Calculated properties

compound & space group & functional & result \\
\hline
CuGdEuO4 & #107 & r²SCAN & distance to the next valence band of its spin 0.10 eV \\
UGdLiF8 & #82 & r²SCAN+U & distance to the next valence band of its spin 0.08 eV; distance to the valence top of the other spin 2.97 eV \\
Np2PbCs2Se6 & #12 & r²SCAN+rVV10 & distance to the next valence band of its spin 0.01 eV \\
CeNa2CsBr6 & #146 & r²SCAN+U & distance to the next valence band of its spin 1.25 eV; distance to the valence top of the other spin 1.25 eV \\